DFT results

Cd₄SeS₃ in Pmn2₁, No. 31 was studied in r2SCAN+rVV10, where its ρ equals 5.02 g/cm^3, its decomposition energy (negative if stable) equals 2 meV atom⁻¹ and its cohesive energy (E_coh) equals 2.93 eV per atom. Within DFT (r2SCAN), β″-MgAl₃ is found to have a ρ of 2.53 g/cm^3, a decomposition energy (negative if stable) of 18 meV atom⁻¹, a cohesive energy (E_coh) of 3.11 eV per atom and a total DOS at the Fermi energy of 0.33 per eV per atom. Within r2SCAN+rVV10, Sc4SbAs3H in Pmm2 (no spin) is found to have a ρ of 4.93 g/cm^3, a cohesive energy (E_coh) of 4.57 eV per atom and a total DOS at the Fermi energy of 0.122 per eV per atom. K4Ta2Se9 in P1 was studied in DFT (r2SCAN), where its ρ equals 4.12 g/cm^3, its decomposition energy (negative if stable) equals 39 meV atom⁻¹ and its cohesive energy (E_coh) equals 3.86 eV per atom. Y6GeTe5 in P-3m1 was studied in r2SCAN+D4, where its ρ equals 6.03 g/cm^3, its decomposition energy (negative if stable) equals 46 meV atom⁻¹ and its total DOS at the Fermi energy equals 0.44 per eV per atom. Within DFT (r2SCAN), Ag₃PbRu₄O₁₂ (silver lead ruthenium oxide) in R3m, No. 160 is found to have a ρ of 7.20 g/cm^3, a decomposition energy (negative if stable) of 50 meV atom⁻¹, a cohesive energy (E_coh) of 4.42 eV per atom and a total DOS at the Fermi energy of 0.22 per eV per atom. Sb4TeSe5 in P2/m was studied in r2SCAN+rVV10, where its ρ equals 5.96 g/cm^3, its decomposition energy (negative if stable) equals 40 meV atom⁻¹ and its cohesive energy (E_coh) equals 2.93 eV per atom. CsTlSn2O3 in P213 was studied in DFT (r2SCAN), where its ρ equals 5.66 g/cm^3, its decomposition energy (negative if stable) equals 65 meV atom⁻¹ and its cohesive energy (E_coh) equals 3.84 eV per atom. the Ti-Nb-Tc compound Ti₂NbTc₂ in R3̄m, No. 166 was studied in DFT (r2SCAN), where its ρ equals 8.17 g/cm^3, its decomposition energy (negative if stable) equals 10 meV atom⁻¹, its cohesive energy (E_coh) equals 6.08 eV per atom and its total DOS at the Fermi energy equals 0.58 per eV per atom. Within r2SCAN+U, yttrium nickelate in R3̄, No. 148 is found to have a ρ of 6.18 g/cm^3 and a decomposition energy (negative if stable) of 44 meV atom⁻¹. Li₂V₄O₁₁ (lithium vanadium oxide) in C2/m, No. 12 was studied in r2SCAN+U+rVV10, where its ρ equals 2.49 g/cm^3 and its decomposition energy (negative if stable) equals 51 meV atom⁻¹. Cu₁₆In₈Al₇ReS₃₂ in P4̄, No. 81 was studied in r2SCANh, where its ρ equals 4.38 g/cm^3. chalcopyrite-type zinc silicon phosphide was studied in DFT (r2SCAN), where its ρ equals 3.41 g/cm^3, its decomposition energy (negative if stable) equals -156 meV atom⁻¹ and its cohesive energy (E_coh) equals 3.63 eV per atom. When it is measured, the density is 3.39 g/cm³ (X-ray). Within r2SCAN+rVV10, H2Si2C2O in P-3m1 is found to have a ρ of 2.43 g/cm^3, a decomposition energy (negative if stable) of 54 meV atom⁻¹ and a cohesive energy (E_coh) of 5.48 eV per atom. LaMnSi3 in I4mm was studied in SCAN, where its ρ equals 5.17 g/cm^3 and its total DOS at the Fermi energy equals 0.54 per eV per atom. C49 titanium digermanide was studied in DFT (LDA), where its ρ equals 7.01 g/cm^3, its decomposition energy (negative if stable) equals 9 meV atom⁻¹ and its total DOS at the Fermi energy equals 0.28 per eV per atom. As measured, TiGe2 (TiSi2 type, Fddd) has a density of 6.69 g/cm³ (X-ray). MgB16N16 in P3m1 was studied in DFT (r2SCAN), where its ρ equals 3.48 g/cm^3, its decomposition energy (negative if stable) equals 138 meV atom⁻¹ and its cohesive energy (E_coh) equals 6.58 eV per atom. Within DFT (r2SCAN), Ca2PaN3 in C2/m is found to have a ρ of 6.36 g/cm^3, a decomposition energy (negative if stable) of -117 meV atom⁻¹ and a cohesive energy (E_coh) of 5.83 eV per atom. Ca₂Y₂Hf₄N₇ (calcium yttrium hafnium nitride) in P3m1, No. 156 was studied in DFT (r2SCAN), where its ρ equals 8.48 g/cm^3, its cohesive energy (E_coh) equals 6.49 eV per atom and its total DOS at the Fermi energy equals 0.187 per eV per atom. Within DFT (r2SCAN), Pd₂AlGe (palladium aluminum germanide) in P2₁/m, No. 11 is found to have a ρ of 8.24 g/cm^3, a cohesive energy (E_coh) of 4.50 eV per atom and a total DOS at the Fermi energy of 0.28 per eV per atom. Within r2SCANh, CaY₈Mn₇O₂₄ (calcium yttrium manganese oxide) in P1̄, No. 2 is found to have a ρ of 5.53 g/cm^3 and a decomposition energy (negative if stable) of 26 meV atom⁻¹. Ir4B3 in Immm was studied in DFT (r2SCAN), where its ρ equals 16.18 g/cm^3, its decomposition energy (negative if stable) equals 269 meV atom⁻¹, its cohesive energy (E_coh) equals 6.71 eV per atom and its total DOS at the Fermi energy equals 0.46 per eV per atom. Within DFT (r2SCAN), Ca₂Al₂Hf₂O₉ (calcium aluminum hafnium oxide) in Pbcn, No. 60 is found to have a ρ of 5.64 g/cm^3, a decomposition energy (negative if stable) of -11 meV atom⁻¹ and a cohesive energy (E_coh) of 6.86 eV per atom. Within DFT (r2SCAN), Sc2Te in P4/nmm is found to have a ρ of 5.28 g/cm^3, a decomposition energy (negative if stable) of 34 meV atom⁻¹, a cohesive energy (E_coh) of 4.33 eV per atom and a total DOS at the Fermi energy of 0.54 per eV per atom. Ba₆La₃Cu₆Ta₃O₂₅ in Pmm2, No. 25 was studied in DFT (r2SCAN), where its ρ equals 7.42 g/cm^3, its decomposition energy (negative if stable) equals 11 meV atom⁻¹, its cohesive energy (E_coh) equals 5.90 eV per atom and its total DOS at the Fermi energy equals 0.06 per eV per atom. Within DFT (r2SCAN), the Mn-Ir-Al compound MnIr₂Al₄ in I4/mmm, No. 139 (spin-unpolarized) is found to have a ρ of 9.76 g/cm^3, a cohesive energy (E_coh) of 5.13 eV per atom and a total DOS at the Fermi energy of 0.681 per eV per atom. half-Heusler TiIrSb was studied in r2SCAN+rVV10, where its ρ equals 10.49 g/cm^3, its decomposition energy (negative if stable) equals -222 meV atom⁻¹ and its cohesive energy (E_coh) equals 6.02 eV per atom. arsenic(V) oxide in Pnma, No. 62 was studied in r2SCAN+rVV10, where its ρ equals 4.81 g/cm^3 and its cohesive energy (E_coh) equals 4.12 eV per atom. Experiment gives As2O5 (P212121) a cohesive energy of 4.0329 eV per atom (0 K). Experiment gives As2O5 (phase not stated) a density of 4.32 g/cm³ (described as amorphous powder). Within DFT (r2SCAN), SmNi₂Si₂ (samarium nickel silicide) in I4/mmm, No. 139 is found to have a ρ of 7.06 g/cm^3, a decomposition energy (negative if stable) of -59 meV atom⁻¹ and a total DOS at the Fermi energy of 0.60 per eV per atom. Bi3HfTiTa11O36 in P1 was studied in r2SCANh, where its ρ equals 8.44 g/cm^3 and its decomposition energy (negative if stable) equals 57 meV atom⁻¹. vanadium dioxide(M) was studied in r2SCAN+U, where its ρ equals 4.64 g/cm^3 and its decomposition energy (negative if stable) equals 9 meV atom⁻¹. In the lab, VO2 (P21/c) shows a density of 4.65 g/cm³. Within r2SCAN+rVV10, PdGe2 in Pa-3 is found to have a ρ of 7.57 g/cm^3, a decomposition energy (negative if stable) of 245 meV atom⁻¹, a cohesive energy (E_coh) of 4.23 eV per atom and a total DOS at the Fermi energy of 0.47 per eV per atom.